We ran r2SCAN+rVV10 on IrCoTe4 [P2/m, #10] and found that its exfoliation energy is 41.8 meV/Å², its exfoliation energy is 179 meV/atom, its layer states at Fermi level is 0.55 per eV per atom, its layer work function is 5.13 eV and its layer thickness between outermost nuclei is 3.01 Å.
When Se_As in zinc blende indium(III) arsenide [F-43m, #216] (at the defect's most favorable μ limit) is calculated with r2SCAN+rVV10 with HSE06 band edges (remark: further charges may be stable), the formation energy with Fermi level in mid gap is -0.26 eV.
When V_As in chalcopyrite SnMgAs2 [I-42d, #122] (at the defect's most favorable μ limit) is calculated with r2SCAN+rVV10 with HSE06 band edges, the formation energy with Fermi level in mid gap is 1.91 eV.
We ran DFT-HSE06 on a nearest-neighbor P_Si–Ge_Si pair in β-silicon nitride and found that its metastable transition level above valence band (+1/0) is 4.60 eV, its metastable transition level below conduction band (+1/0) is 1.18 eV, its metastable transition level above valence band (0/-1) is 3.33 eV, its metastable transition level below conduction band (0/-1) is 2.45 eV, its metastable transition level above valence band (-1/-2) is 5.39 eV and its metastable transition level below conduction band (-1/-2) is 0.38 eV.
When the (010) surface of ZnTmCsTe3 [Cmcm, #63] (terminated by Cs over 2 Te) is calculated with r2SCAN+rVV10 (remark: 4f levels left out), the tensile surface stress averaged over directions is -0.1 N/m.
We ran DFT-r2SCAN on a nearest-neighbor V_Ga–Zn_Ga pair in CuAu-I ordered In0.5Ga0.5As (ordered alloy phase) (remark: Zn_Ga–v_Ga(-2) is lower with its parts further apart; the host may rearrange around Zn_Ga–v_Ga(-2); Zn_Ga–v_Ga can rearrange into a lower defect; v_Ga can rearrange into a lower defect) and found that its binding energy (positive if they attract) (Zn_Ga(-1) + v_Ga(-1) → Zn_Ga–v_Ga(-2)) is -0.27 eV.
When the (001) surface of potassium difluorophosphate [Pnma, #62] (terminated by 2 F over K) is calculated with DFT-r2SCAN, the surface energy is 0.13 J/m².
When PaGa2InCl8 [P2/m, #10] is calculated with r2SCAN+rVV10, the exfoliation energy is 9.7 meV/Å², the exfoliation energy is 57 meV/atom, the layer ionisation energy is 6.46 eV and the layer electron affinity is 5.22 eV.